{"compound": "BaCu", "space_group": "P63/mmc", "system": "(10-10) surface, 11.6 Å film", "method": "PBE+D3(BJ)", "electronic density of states near the Fermi level (within about 0.2 eV) [states/eV per atom]": 0.741}
{"compound": "OsRhAl2", "space_group": "Fm-3m", "method": "GGA-PBE", "electronic density of states near the Fermi level (within about 0.2 eV) [states/eV per atom]": 0.308, "average band velocity magnitude at E_F [10⁵ m/s]": 8.197}
{"compound": "IrO2", "space_group": "Pa-3", "system": "(001) slab, 12.2 Å thin film", "method": "GGA-PBEsol", "electronic density of states near the Fermi level (within about 0.2 eV) [states/eV per atom]": 0.755}
{"compound": "rock-salt LuS", "space_group": "Fm-3m", "system": "(110) surface, 7.5 Å film", "method": "GGA-PBEsol", "electronic density of states near the Fermi level (within about 0.2 eV) [states/eV per atom]": 0.444}
{"compound": "Mg2Zn", "system": "thin film exposing the (001) face, ~10 Å thick ({0001} of the parent hexagonal lattice)", "method": "GGA-PBE", "electronic density of states near the Fermi level (within about 0.2 eV) [states/eV per atom]": 0.346}
{"compound": "Sc3Cd", "space_group": "P63/mmc", "system": "(0001) surface, 13.0 Å film", "method": "GGA-PBE", "electronic density of states near the Fermi level (within about 0.2 eV) [states/eV per atom]": 1.749}
{"compound": "PtNiCu2", "space_group": "Cm", "system": "(010) surface, 6.6 Å film", "method": "BLYP", "electronic density of states near the Fermi level (within about 0.2 eV) [states/eV per atom]": 0.918, "spin polarization around the Fermi energy [%]": -43.27, "largest local magnetic moment (spin contribution) [μB]": 0.576}
{"compound": "VSe2", "space_group": "P-3m1", "method": "r2SCAN+D3(BJ)", "electronic density of states near the Fermi level (within about 0.2 eV) [states/eV per atom]": 0.776, "average band velocity magnitude at E_F [10⁵ m/s]": 3.004}
{"compound": "Y2C electride", "system": "(11-20) slab, 3.6 Å thin film", "method": "r²SCAN", "electronic density of states near the Fermi level (within about 0.2 eV) [states/eV per atom]": 0.776}
{"compound": "PdTa2S3Se3", "space_group": "Cm", "system": "free-standing 2D crystal, 1 layer thick", "method": "r²SCAN", "electronic density of states near the Fermi level (within about 0.2 eV) [states/eV per atom]": 0.133}
{"compound": "CoNi2Si6", "space_group": "Immm", "system": "(110) slab, 12.3 Å thin film", "method": "LDA", "electronic density of states near the Fermi level (within about 0.2 eV) [states/eV per atom]": 0.196}
{"compound": "MoPBr", "space_group": "R3m", "system": "free-standing 2D crystal, 2 monolayers", "method": "r²SCAN", "electronic density of states near the Fermi level (within about 0.2 eV) [states/eV per atom]": 0.508}
{"compound": "B1 HfC", "system": "(110) slab, 8.2 Å thin film", "method": "r²SCAN", "electronic density of states near the Fermi level (within about 0.2 eV) [states/eV per atom]": 0.347}
{"compound": "Mn3Ir", "space_group": "P63/mmc", "system": "(0001) surface, 6.0 Å film", "method": "GGA-PBEsol", "remark": "doubtful", "electronic density of states near the Fermi level (within about 0.2 eV) [states/eV per atom]": 1.662}
{"compound": "TiNbN2", "space_group": "P-6m2", "system": "(11-20) slab, 8.9 Å thin film", "method": "GGA-PBE", "electronic density of states near the Fermi level (within about 0.2 eV) [states/eV per atom]": 0.665}
{"compound": "Sc2Ni2Sn", "space_group": "P4/mbm", "system": "(100) slab, 7.1 Å thin film", "method": "PW91", "electronic density of states near the Fermi level (within about 0.2 eV) [states/eV per atom]": 0.748}